First-principles data

Q: What does HSE06 on r2SCAN+rVV10 geometries give for vacancy-compensated Gd-doped Pca2₁ ZrO2, Gd on 6.25% of cation sites and vacancies on 1.56% of O sites (stress-free, one quasi-random Zr30Gd2O63 cell, uniform polarization reversal with the polar and spacer layers swapping roles) (remark: not checked against measurements)?
A: The switching barrier Eb is 20.4 meV per formula unit.

Task: estimate the HSE06 on r2SCAN+rVV10 geometries result for polar orthorhombic (Pca21) ZrO2 with Al on 6.25% of the cation sites and compensating vacancies on 1.56% of the O sites ((001) film at +1% biaxial strain, one quasi-random Zr30Al2O63 cell, uniform polarization reversal with the polar and spacer layers swapping roles) (remark: not checked against measurements).
Answer: switching barrier Eb 10.2 meV per formula unit

Task: estimate the r2SCAN+rVV10 result for polar Pca2₁ ZrO2 with cation-site fractions of 3.12% Gd and 3.12% Nb (stress-free, one quasi-random Zr30GdNbO64 cell, uniform polarization reversal with the polar and spacer layers swapping roles) (remark: not checked against measurements; the band's highest image may be no saddle; another path to the same state is lower).
Answer: switching barrier Eb 102.0 meV per formula unit

Task: estimate the PBEsol result for Sr-doped wurtzite ZnO with Sr on 16.7% of cation sites (stress-free, one quasi-random Zn40Sr8O48 cell, lowest unconstrained path found for polarization reversal in 48 formula units) (remark: not checked against measurements).
Answer: switching barrier Eb 35.7 meV per formula unit

Task: estimate the PBEsol result for wurtzite AlN with Zn on 8.33% of the cation sites and Si on 8.33% of the cation sites ((0001) film at +3% biaxial strain, one quasi-random Al40Zn4Si4N48 cell, lowest unconstrained path found for polarization reversal in 48 formula units) (remark: not checked against measurements).
Answer: switching barrier Eb 73.9 meV per formula unit

Q: What does LDA give for Hf0.5Zr0.5O2:Ge (polar orthorhombic, Pca2_1) with Ge on 3.12% of cation sites and 1.56% of O sites vacant, the vacancies uncompensated (stress-free, one quasi-random Zr16Hf15GeO63 cell, uniform polarization reversal through the tetragonal structure) (remark: not checked against measurements)?
A: The switching barrier Eb is 45.2 meV per formula unit, the E_reversed − E_initial (dopants fixed in place) is 27.3 meV per formula unit and the c-axis spontaneous polarization, half the polarization change on switching is 51.3 μC cm⁻².

Q: What does r2SCAN+rVV10 give for wurtzite Al0.67Sc0.33N with La on 12.5% of the cation sites (stress-free, one quasi-random Al26Sc16La6N48 cell, lowest unconstrained path found for polarization reversal in 48 formula units) (remark: not checked against measurements)?
A: The switching barrier Eb is 38.3 meV per formula unit.

Q: What does HSE06 on r2SCAN+rVV10 geometries give for polar orthorhombic (Pca21) HfO2 with Cd on 6.25% of the cation sites and compensating vacancies on 3.12% of the O sites (stress-free, one quasi-random Hf30Cd2O62 cell, uniform polarization reversal through the tetragonal structure) (remark: not checked against measurements; the tetragonal structure is distorted)?
A: The switching barrier Eb is 52.1 meV per formula unit.

Task: estimate the LDA result for Hf0.5Zr0.5O2:Si (Pca2₁, Si on 6.25% of cation sites) ((001) film at -2% biaxial strain, one quasi-random Hf15Zr15Si2O64 cell, lowest unconstrained path found for polarization reversal in 32 formula units) (remark: not checked against measurements; the path passes a structure below both polar states).
Answer: switching barrier Eb 10.3 meV per formula unit

Task: estimate the LDA result for Ta,N-codoped polar orthorhombic HfO2 (Pca2₁) with Ta on 3.12% of cation sites and N on 1.56% of anion sites (stress-free, one quasi-random Hf31TaO63N cell, uniform polarization reversal with the polar and spacer layers swapping roles) (remark: not checked against measurements; another path to the same state is lower).
Answer: switching barrier Eb 131.5 meV per formula unit

Task: estimate the HSE06 on r2SCAN+rVV10 geometries result for vacancy-compensated Ba-doped Pca2₁ HfO2, Ba on 3.12% of cation sites and vacancies on 1.56% of O sites ((001) film at -2% biaxial strain, one quasi-random Hf31BaO63 cell, uniform polarization reversal with oxygen crossing the cation planes, through Pbcm) (remark: not checked against measurements).
Answer: switching barrier Eb 154.3 meV per formula unit

Q: What does r2SCAN+rVV10 give for HfO2:Ti (Pca2₁, Ti on 12.5% of cation sites) (stress-free, one quasi-random Hf28Ti4O64 cell, lowest unconstrained path found for polarization reversal in 32 formula units) (remark: not checked against measurements; the saddle is unconfirmed)?
A: The switching barrier Eb is 43.3 meV per formula unit.

Q: What does PBEsol give for vacancy-compensated Ca-doped Pca2₁ HfO2, Ca on 3.12% of cation sites and vacancies on 1.56% of O sites ((111) film at -2% biaxial strain, one quasi-random Hf31CaO63 cell, uniform polarization reversal through the tetragonal structure) (remark: not checked against measurements; the tetragonal structure is no minimum here, so the path may pass by others)?
A: The switching barrier Eb is 55.2 meV per formula unit, the E_reversed − E_initial (dopants fixed in place) is 21.7 meV per formula unit and the c-axis spontaneous polarization, half the polarization change on switching is 53.0 μC cm⁻².

Q: What does r2SCAN give for Y-doped wurtzite GaN with Y on 8.33% of cation sites ((0001) film at -1% biaxial strain, one quasi-random Ga44Y4N48 cell, lowest unconstrained path found for polarization reversal in 48 formula units) (remark: not checked against measurements)?
A: The switching barrier Eb is 98.0 meV per formula unit.

Task: estimate the PBEsol result for polar orthorhombic (Pca21) Hf0.5Zr0.5O2 with Sc on 6.25% of the cation sites and compensating vacancies on 1.56% of the O sites (stress-free, one quasi-random Hf15Zr15Sc2O63 cell, uniform polarization reversal through the tetragonal structure) (remark: not checked against measurements).
Answer: switching barrier Eb 44.9 meV per formula unit, E_reversed − E_initial (dopants fixed in place) 5.7 meV per formula unit and c-axis spontaneous polarization, half the polarization change on switching 50.7 μC cm⁻²

Task: estimate the HSE06 on r2SCAN+rVV10 geometries result for La-doped wurtzite Al0.67Sc0.33N with La on 8.33% of cation sites ((0001) film at -2% biaxial strain, one quasi-random Al28Sc16La4N48 cell, lowest unconstrained path found for polarization reversal in 48 formula units) (remark: not checked against measurements).
Answer: switching barrier Eb 55.5 meV per formula unit